Computed values

Crystal & Case & Functional & Remark & Binding energy of the W 4f7/2 photoemission line (zero at the Fermi level, calibrated using one measured line) [eV] & ΔBE(W 4f7/2) vs. the substrate peak [eV] & Initial-state term of ΔE_B(W 4f7/2) relative to the substrate line [eV] & Final-state component of the W 4f7/2 CLS (referenced to the substrate line) [eV] \\
\hline
clean W(110) & surface W atom (bonded to 10 W, and to N and Ta of the adsorbate; 0.2 Å above the adsorbate-free surface's top heavy atom) beside the adsorbed product of the step Ta(NMe2)5 → Ta(NMe2)4* + NMe2*, adsorption density 0.88 nm⁻² & r2SCAN ΔSCF on r2SCAN+rVV10 geometries & its lab check passed, but had no case like this; the product may have lower forms & 31.20 & -0.19 & -0.07 & -0.12 \\